DFT results

r2SCAN+U run on rhombohedral nickel metasilicate (NiSiO3) (#148) finished: calculated least direct gap = 4.14 eV
TASK run on alpha-lithium aluminium oxide finished: calculated excess of the least direct gap over the band gap in TASK = 0.12 eV
r2SCAN meta-GGA run on Ba4CaCu3O8 (I4/mmm) finished: formation energy = -2.1 eV per atom
r2SCAN+U run on monoclinic lithium nickel aluminum oxide Li3Ni2AlO6 (#12) finished: largest atomic moment = 0.98 μB, magnetisation = 0.00 T, lead of parallel spins over the best other order = -6 meV per magnetic atom